Formula  Symmetry  Case  Functional  Remark  Result
Ru  P63/mmc  Y migration by the vacancy mechanism, on Ru's site, paired with a vacancy of Ru  RPBE on r2SCAN geometries  the same calculation in r2SCAN missed its lab check on differences between solutes  diffusion activation energy at the equilibrium vacancy concentration 3.93 eV; extrinsic diffusion activation energy (fixed vacancy concentration) 1.28 eV
Mo3Si  Pm-3n  vacancy-assisted vanadium migration, Mo sublattice, paired with V_Mo, rich limits at the elemental references or the onset of spontaneous vacancy formation, other compounds not considered  optB86b-vdW on r2SCAN geometries  the same calculation in r2SCAN missed its lab check; diffusion in real samples may be far faster  diffusion activation energy at the equilibrium vacancy concentration under Mo-rich conditions 5.03 eV; diffusion activation energy at the equilibrium vacancy concentration under Si-rich conditions 4.62 eV
TiSi  Pnma  vacancy-assisted Mn migration, substituting for Ti, with an Ti vacancy partner, cell setting b < c < a, rich conditions bounded by the elemental phases or by spontaneous vacancy formation, other compounds neglected  RPBE on r2SCAN geometries  the same calculation in r2SCAN missed its lab check; diffusion in real samples may be far faster  diffusion activation energy at the equilibrium vacancy concentration under Ti-rich conditions 5.83 eV; diffusion activation energy at the equilibrium vacancy concentration under Si-rich conditions 4.35 eV
ZrSi2  Cmcm  vacancy-assisted Ta migration, on Zr's site, paired with a Zr vacancy, axes c < a < b, rich limits from the pure elements or spontaneous vacancy formation, competing phases ignored  PBEsol on r2SCAN geometries  the same calculation in r2SCAN missed its lab check; diffusion in real samples may be far faster  diffusion activation energy at the equilibrium vacancy concentration under Zr-rich conditions 8.84 eV; diffusion activation energy at the equilibrium vacancy concentration under Si-rich conditions 6.56 eV
AlOs  Pm-3m  vacancy-assisted Ru migration, Al sublattice, paired with V_Al, rich limits at the elemental references or the onset of spontaneous vacancy formation, other compounds not considered  optB86b-vdW on r2SCAN geometries  the same calculation in r2SCAN missed its lab check; an upper bound; diffusion in real samples may be far faster  diffusion activation energy at the equilibrium vacancy concentration under Os-rich conditions 5.66 eV; diffusion activation energy at the equilibrium vacancy concentration under Al-rich conditions 6.40 eV
MoC  P-6m2  Li migration by the vacancy mechanism, on Mo's site, paired with a vacancy of Mo, rich limits set by the pure elements or spontaneous vacancies, ignoring other compounds  optB86b-vdW on r2SCAN geometries  the same calculation in r2SCAN missed its lab check; diffusion in real samples may be far faster  diffusion activation energy at the equilibrium vacancy concentration under Mo-rich conditions 8.23 eV; diffusion activation energy at the equilibrium vacancy concentration under C-rich conditions 7.78 eV
WC  P-6m2  Sc migration by the vacancy mechanism, on W's site, paired with a vacancy of W, rich limits set by the pure elements or spontaneous vacancies, ignoring other compounds  RPBE on r2SCAN geometries  the same calculation in r2SCAN missed its lab check; may not be converged with the cell's size; diffusion in real samples may be far faster  diffusion activation energy at the equilibrium vacancy concentration under W-rich conditions 9.12 eV; diffusion activation energy at the equilibrium vacancy concentration under C-rich conditions 8.71 eV
Al3Nb  I4/mmm  vacancy-assisted Pt migration, Al sublattice, paired with V_Al, rich limits at the elemental references or the onset of spontaneous vacancy formation, other compounds not considered  optB86b-vdW on r2SCAN geometries  the same calculation in r2SCAN missed its lab check; diffusion in real samples may be far faster  diffusion activation energy at the equilibrium vacancy concentration under Nb-rich conditions 3.89 eV; diffusion activation energy at the equilibrium vacancy concentration under Al-rich conditions 4.45 eV